Simulation summary

Crystal, System, Theory, Remark, "Reaction entropy ΔS_r (298 K, 1 bar) [J/(mol K)]", Change in zero-point energy on reaction [kJ mol⁻¹]
gas-phase reaction Rh(CH2CHCH2)(CO)2 + HCOOH → Rh(HCOO)(CO)2 + CH3CHCH2, -, ωB97X-D3(BJ), -, 3.7, -0.9
gas-phase reaction Al(CH3CH(CH3)O)(CH3)2 + Si(OH)(NH2)3 → Al(OSi(NH2)3)(CH3)2 + CH3CH(CH3)OH, second reactant: a molecular model of a silanol on nitride; surface modeled: silicon nitride, ωB97X-D3(BJ), "the new group bends back onto the metal, which a surface may not allow", -30.1, 4.9
gas-phase silylation Cu(hfac)(vtms) + SiH4 → Cu(SiH3)(vtms) + Hhfac, "Hhfac: hexafluoroacetylacetone (enol), hfac: hexafluoroacetylacetonate, vtms: vinyltrimethylsilane, SiC5H12", ωB97X-D3(BJ), -, 67.6, 7.3
the gas-phase abstraction RhF6 + SiH3 → RhF5 + SiH3F, -, ωB97X-D3(BJ), -, 27.1, 7.7
the gas-phase oxidative addition Pt(CH3)2(CO)2 + HCl → PtH(CH3)2Cl(CO)2, -, ωB97X-D3(BJ), the path may end in a higher isomer of the product, -142.7, 12.3
gas-phase oxidative addition of H2O to RhCl(CO)2 to form RhH(OH)Cl(CO)2, -, ωB97X-D3(BJ), -, -150.1, 4.3
gas-phase reaction Al(CH3)3 + Si(OCH3)(OSiH3)3 → Al(CH3O)(CH3)2 + Si(CH3)(OSiH3)3, second reactant: a molecular model of a methoxy group; surface modeled: silica, ωB97X-D3(BJ), -, -14.8, 4.6
gas-phase protolysis Ti(N(CH3)2)3Cp + HCl → Ti(N(CH3)2)2CpCl + HN(CH3)2, -, ωB97X-D3(BJ), -, 22.2, 15.8
gas-phase protolysis Pt(acac)2 + HI → Pt(acac)I + Hacac, "Hacac: acetylacetone (enol), acac: acetylacetonate", ωB97X-D3(BJ), -, 80.6, 6.0
exchange reaction Rh(CH2CHCH2)3(g) + AlH(CH3)2(g) → RhH(CH2CHCH2)2(g) + Al(CH2CHCH2)(CH3)2(g), -, ωB97X-D3(BJ), -, 21.6, -0.8
the gas-phase reaction MoOCl4 + SiF(OSiH3)3 → Mo(OSi(OSiH3)3)Cl4F, second reactant: a molecular model of a fluoride; surface modeled: silica, ωB97X-D3(BJ), -, -183.4, 4.0
the gas-phase silylation SiH3N(CH3)2 + SiH4 → CH3N(CH3)SiH2SiH3 + H2, -, ωB97X-D3(BJ), -, -13.5, -11.1